First-principles data

Within r²SCAN, tetragonal Mn2FeCo2(001) (I4/mmm) is found to have a workfunction of 3.8 eV. Within r²SCAN+U, trigonal KFe(SeO3)2 (P-3m1) is found to have a ρ of 3.21 g/cm^3.